Within r2SCAN+rVV10, Al substituting for V in HfV2O6 (C2/m) (1 in 6) is found to have a calculated energy gap between occupied and unoccupied states of 0.276 eV.
Bi at the Pd position in PdSe2 (#205) (substitution level 1/8) was studied in PET-MAD-S 1.6 (machine-learned potential), where its energy of substitution equals 0.8 eV.
Within PBEsol, As at the Se position (3-fold site) in GaSeS (#1) (12.5% As doping) is found to have an average of the 3 shortest interatomic distances from the doping site of 2.421 Å and a change in average atomic volume of 2.611 %.
Within rVV10, a nanosheet of AsP3 (#6) (2-layer slab) (remark: doubtful) is found to have a CBM depth below vacuum of 4.3 eV.
A sheet of ReTe2 (P-1) (2 layers) was studied in rVV10, where its VBM depth below vacuum equals 4.7 eV.
Within r²SCAN, rocksalt CeSb(001) surface (thickness t = 12.5 Å) is found to have a density of states N(E) averaged over approximately EF ± 0.2 eV of 0.948 states/eV per atom, a spin polarization P close to the Fermi level of 95.33 % and a largest local spin magnetic moment μ_spin of 0.997 μ_B.
Mg2ZnO3(010) surface (#65) (thickness t = 6.4 Å) was studied in HSE06, where its calculated E_gap equals 3.0 eV.
Within r²SCAN, P substituting for Te (8-fold site) in Ni6GeTe2 (I4mm) (1 in 8) is found to have an energy of substitution of -1.2 eV.